an O vacancy near the interface of amorphous HfO2 on amorphous SiO2, 5.5 Å into the amorphous SiO2 from interface 1 / TASK (remark: one site in one model; a metastable level in HSE06; the same calculation in HSE06 missed its lab check) / defect level (+2/+1) above EV of a-HfO2 1.74 eV / defect level (+1/0) above EV of a-HfO2 0.20 eV